Calculated properties

When Co substituting for C (CoC) in 4H-silicon carbide (P63mc) (4H, C k site, -1 charge state, off-center Co, resembling a vacancy–interstitial pair) is calculated with PBEsol (remark: from a small supercell, whose images affect the defect strongly), the minimum cobalt–carbon separation within the combined coordination environment of Co and its starting site is 2.03 Å, the stretching constant k(Co–C) for the nearest C among atoms neighboring Co or its starting site is 8.3 eV/Å², the length of each of the 2nd through 3rd shortest Co–C contacts, counting neighbors of Co and of its unrelaxed position is 2.06 Å, the Co–C stretching force constant for the 2nd to 3rd nearest C atoms among the neighbors of Co and of its initial site is 6.4 eV/Å², the Co–Si distance for the 3 nearest Si atoms among the neighbors of Co and of its initial site is 2.11 Å and the Co–Si bond-stretching force constant k (3 closest Si among the neighbours of Co and of its original site) is 11.5 eV/Å².